Simulation summary

Formula, System, Method, Remark, (+4/+3) charge transition level above the a-InGa3Zn2O8 VBM [eV]
carbon substituting for oxygen together with added hydrogen near the amorphous HfO2/amorphous InGa3Zn2O8 interface, 6.8 Å into the amorphous InGa3Zn2O8 from interface 2, r²SCAN, one site in one model; a metastable level in HSE06; the glass itself may hold the carrier; includes a wider rearrangement of the stack; an unsure charge correction; the same calculation in HSE06 missed its lab check, 0.99